Computed values

Crystal; Symmetry; Case; Method; Remark; Rigid work of separation (both faces together, unrelaxed) [J/m²]; Peak traction (in rigid separation) [GPa]; Opening at the peak traction [Å]; Rigid work of separation per broken bond [eV]
NbP; I41md; cleavage on the (001) plane, NbAs-type structure, cut between atomic planes 1.91 Å apart, with Nb outermost on one side and P on the other; r2SCAN; "not checked against measurements; r2SCAN probably overstates the clean faces' magnetism"; 4.81; 33.1; 0.6; 1.67